When an O atom (bonded to 2 In and 1 Ga at 1.89 to 2.22 Å) in amorphous InGaZnO4 (cooled at 270 K/ps) (defect-free, quenched sample 6) is calculated with r²SCAN with semicore states (remark: such values missed their lab check; a learned potential made the glass; the sign means little, as η is near 1), the oxygen-17 quadrupolar coupling C_Q is 4.38 MHz. We ran ωB97X-D3(BJ) on gaseous GaMe(NiPr2)⁻ (singlet, anion of: (diisopropylamido)(methyl)gallium) and found that its Ga–C distance (center to ligand) is 2.096 Å, its distance between the gallium and nitrogen atoms is 1.969 Å and its angle between the Ga–C and Ga–N bonds is 99 °. We ran HISS on Sc on Hf's site in monoclinic HfO2 [P21/c] (net spin 2 μB at charge +1 and 1 μB at charge 0) (remark: the same atoms are lower as another defect; from an extrapolated curve; such values missed their lab check) and found that its reorganisation energy λ for q = +1, starting at the q = 0 equilibrium geometry is 1.38 eV and its Huang–Rhys factor on the q = +1 potential energy surface, starting from the q = 0 structure is 39. When Fe interstitial inside the layer of free-standing monolayer 2H-MoS2 is calculated with r²SCAN+rVV10 (remark: the same atoms are lower as another defect; such values missed their lab check), the (+2/+1) level relative to the valence band maximum is -0.50 eV, the (+2/+1) level's depth below the conduction band minimum is 2.27 eV, the CTL (+2/+1) w.r.t. vacuum is -6.66 eV, the (+1/0) level relative to the valence band maximum is 0.80 eV, the (+1/0) level's depth below the conduction band minimum is 0.97 eV and the CTL (+1/0) w.r.t. vacuum is -5.36 eV. We ran HISS on a substitutional Nb atom in diamond cubic elemental silicon [Fd-3m] (spin-polarized, total moment 1 μB at charge state 0 and 2 μB at charge state -1) (remark: such values missed their lab check) and found that its PL FWHM (0 K, electron capture, initial charge 0) is 0.07 eV and its 0 K emission peak width (FWHM) for capture of a VBM hole by the -1 charge state is 0.07 eV. We ran PBEsol on r²SCAN+rVV10 geometries on a free-standing (100) film of 3 cation layers cut from monoclinic (P21/c) Hf0.5Zr0.5O2 (Hf and Zr in alternate planes, bare) (remark: not checked against measurements; it may have no barrier to the lower form; only metastable) and found that its surface formation energy (mean of both faces) is 2.1 J/m^2, its relative energy ΔE referenced to monoclinic P21/c bulk is 1185.6 meV per cation and its magnitude of the vacuum-level step across the film is 1.06 eV. When the reaction [C4H9S]* + MoO2(acac)2 → acac* + [C4H9S]MoO2(acac) (MoO2(acac)2 = bis(acetylacetonato)dioxomolybdenum) at a full inhibitor layer of butanethiol (bound by BuSH → C4H9S* + ½ H2; 5.9 per nm²) on clean Mo(110) surface (1.54 nm² slab cell, gas phase at 10 Pa) is calculated with transition-state theory on rev-vdW-DF2//r²SCAN+rVV10 (remark: not checked against measurements; a structure isn't fully relaxed; from a constrained structure, not a true saddle; its electronic state is in doubt; the final products' energy is unknown; with estimated vibrations), the log10 of the net rate per site in s⁻¹ at 150 °C, ignoring competing reactions is -81.7, the log10 of the net rate per site in s⁻¹ at 250 °C, ignoring competing reactions is -67.1 and the log10 of the net rate per site in s⁻¹ at 350 °C, ignoring competing reactions is -57.1. We ran HSE06-D3(BJ)//r²SCAN+rVV10 on the etch step *AlCl2 + HCl(g) → *AlCl2-Cl + H (on 1 O) (HCl splitting its H-Cl bond; once the site has reacted with 2 HCl) on α-Al2O3 (0001), clean surface (surface area of 1.37 nm² per cell) (remark: not checked against measurements; other bonds change too) and found that its ΔE_rxn (separated reactants → product) is -2.66 eV. We ran RPBE + harmonic transition-state theory on rescaled r²SCAN geometries and vibrations on interstitial H (H_i) diffusion in cubic VC (vanadium(IV) carbide) [Fm-3m] (H2 pressure of 1 bar, dilute-solution approximation, neglecting tunneling and compound formation) (remark: not checked against measurements; run without spin, though r2SCAN would give the crystal moments) and found that its log₁₀ of the permeability Φ (atoms m⁻¹ s⁻¹) at 100 °C is -8.4, its log₁₀ of the permeability Φ (atoms m⁻¹ s⁻¹) at 400 °C is 4.1 and its log₁₀ of the permeability Φ (atoms m⁻¹ s⁻¹) at 800 °C is 9.9. We ran ωB97M-V/C-PCM//B3LYP-D4 on the aqueous cleavage of the Si-Ge bond of SiF3-GeH3 (a cluster model of SiGe) by OH⁻ (3 further explicit waters, etchant at 1 mol/L, associative path) (remark: this method missed its lab check) and found that its Gibbs energy ΔG of the post-reactive complex relative to the reactants at infinite separation (25 °C) is -174.5 kJ mol⁻¹. We ran ωB97M-V/C-PCM//B3LYP-D4 on the aqueous SiH2(SiH3)–Cl + H3O⁺ acid hydrolysis reaction (Si–Cl cleavage, cluster model of Si following a halogen etch) (3 additional explicit water molecules, 1 M etchant, associative mechanism) (remark: this method missed its lab check; no saddle was found, so a constrained structure stands in for it; probably too high, as the hydronium must stay beside the bond) and found that its ΔG‡(TS1) vs. separated reactants (Si–O formation, 25 °C) is 68.5 kJ mol⁻¹. When gaseous Sb(CF3)3 (name: tris(trifluoromethyl)antimony) is calculated with ωB97M-V//ωB97X-D3(BJ) (remark: not checked against measurements), the ionisation energy (vertical) is 10.78 eV, the adiabatic ionization potential is 10.08 eV, the EA_v is 0.30 eV, the adiabatic EA is 1.38 eV and the E(neutral) − E(anion) at the anion's equilibrium geometry is 3.12 eV. We ran scalar-relativistic r²SCAN on an isolated H⁰–Zn⁰ atom pair (Φ = V/V_C, with V_C the bare-nucleus Coulomb repulsion, lowest electronic state found) (remark: not checked against measurements) and found that its screening function at an interatomic distance of 1.2 Å is 0.000534, its screening function at an interatomic distance of 1.3 Å is -0.00170 and its screening function at an interatomic distance of 1.4 Å is -0.00316. We ran r²SCAN with spin–orbit coupling + Boltzmann transport with a constant mean free path on tetragonal BaCd11 intermetallic [I41/amd] (crystal structure from r2SCAN) (remark: not checked against measurements) and found that its Δρ_⊥/ρ_0 (orbital, averaged over three axes, Bλ = 100 T·nm) is 4.5 %, its Δρ_⊥/ρ_0 (orbital, averaged over three axes, Bλ = 1000 T·nm) is 74 %, its orbital magnetoresistance with field parallel to current (average of three axes, B times mean free path = 100 T nm) is 2.4 % and its orbital magnetoresistance with field parallel to current (average of three axes, B times mean free path = 1000 T nm) is 24 %. When an interstitial Cl atom in monoclinic Al7BN8 [Cm] (chemically ordered alloy) is calculated with DFT-r2SCAN, the Bader charge on Cl for defect charge state q = -1 is -0.99 e. When the aqueous reaction H2O + GeH(OH)(SiH3)2 → H2 + Ge(OH)2(SiH3)2 (undissociated molecules at 1 mol/L in pure water, no explicit solvent) is calculated with PBE0-D3(BJ)/SMD//B3LYP-D4 (remark: checked against only a few measurements), the free energy of reaction ΔG_r (T = 25 °C) is -8.3 kJ mol⁻¹.